Computed values

Task: estimate the ωB97M-V/SMD//B3LYP-D4 with no outer waters and a literature proton hydration energy result for the loss of H⁺ and 2 H$_{2}$O from [Bi(C$_{4}$H$_{4}$O$_{6}$)(H$_{2}$O)$_{5}$]⁺ in water to give [Bi(C$_{4}$H$_{3}$O$_{6}$)(H$_{2}$O)$_{3}$] (ligand, in any protonation state: L-tartrate) (remark: this method missed its lab check; the method's mean absolute error on like measurements is 4.1 log units).
Answer: pKa at 25 °C -2.6 and standard Gibbs energy of reaction at 25 °C -14.8 kJ/mol